When Sn3Pd2Ti3 (P-62m) is calculated with r2SCAN, the magnetization M is 0.00 μB/atom.
We ran r2SCAN on Al7Ag3 (P-1) and found that its free-carrier plasma energy without interband screening is 8.24 eV, its lowest unscreened intraband plasma energy over electric-field directions is 7.35 eV, its energy of the lowest plasmon mode is 15.05 eV, its plasmonic figure of merit −ε′/ε″ at 633 nm is 1.2, its fraction of incident sunlight absorbed by an opaque specimen is 17 % and its light transmittance τv of a 10 nm layer is 13 %.
We ran r2SCAN+rVV10 on La4P3S (Cmmm) and found that its mean imaginary part of the interband dielectric function from 800 to 2500 nm is 0.49.
We ran r2SCAN on AuNi4Y2As3 (P-4m2) and found that its zz component of the Y electric-field-gradient tensor in its principal axis system is -2.13 ×10²¹ V/m² and its ηQ(Y) is 0.16.